DFT results

[r2SCAN+rVV10] SiO2 glass, one HF molecule, diffusion bottleneck of a single cell, in an Si10O10 ring, centered 2.34 Å from the closest atom of the guest-free glass, closest contact d(H–O) = 1.68 Å (remark: a learned potential made the glass): length of the hop over the barrier = 4.9 Å, largest net move of an atom of the glass in the hop over the barrier = 0.4 Å, barrier of that single hop from its shallower side (at coarser settings) = 0.37 eV, barrier of that single hop from its deeper side (at coarser settings) = 0.48 eV
[r2SCAN+rVV10] OSG (SiCOH) with two methyl groups per three Si atoms (modeled as Si27C18O45H54), one NH3 molecule, bottleneck geometry for a single cell: centre to nearest atom of the empty glass 1.82 Å, shortest guest–glass separation H···H 2.22 Å (remark: the glass is a bond-switching model): length of the hop over the barrier = 4.2 Å, largest net move of an atom of the glass in the hop over the barrier = 1.0 Å, barrier of that single hop from its shallower side (at coarser settings) = 0.14 eV, barrier of that single hop from its deeper side (at coarser settings) = 0.29 eV